{"compound": "K₃U₂NpO₉", "space_group": "P3̄m1", "method": "r2SCAN+U", "magnitude of m_s(U) with SOC [μB]": 0.86, "magnitude of m_s(Np) with SOC [μB]": 1.76}
{"compound": "SrPdGa", "space_group": "P21/c", "method": "r2SCAN", "Pd quadrupolar coupling magnitude [MHz]": 117, "highest NQR transition frequency for Pd [MHz]": 31.7, "main component V_zz of the EFG tensor at Ga [×10²¹ V/m²]": -6.17, "η of the EFG at Ga": 0.91, "Ga quadrupolar coupling magnitude [MHz]": 25.5, "highest NQR transition frequency for Ga [MHz]": 14.4}